DFT results

Task: estimate the PET-OMAD-S (machine-learned potential) result for Cd2La2Sb2N (I4/mmm).
Answer: volume 24.8 Å³ per atom

Task: estimate the HSE result for AlV2C MAX phase.
Answer: volume 11.6 Å³ per atom

Q: What does GGA-PBEsol give for Ag2ZnPbTe4 (I-42m)?
A: The volume is 32.0 Å³ per atom.

Q: What does GGA-PBEsol give for Zn2Pd (P4/mmm)?
A: The volume is 16.9 Å³ per atom.

Q: What does GGA-PBEsol give for ordered Ge0.75Sn0.25 (R-3m)?
A: The volume is 25.7 Å³ per atom.

Q: What does GGA-PBEsol give for ordered Cs0.5Rb0.5LiTe (P4mm)?
A: The volume is 32.7 Å³ per atom.

Q: What does HSE give for PdCl4 (I4_1md)?
A: The volume is 23.9 Å³ per atom.

Task: estimate the vdW-DF3-opt2 result for LaIr2In2 (I4/mmm).
Answer: volume 22.0 Å³ per atom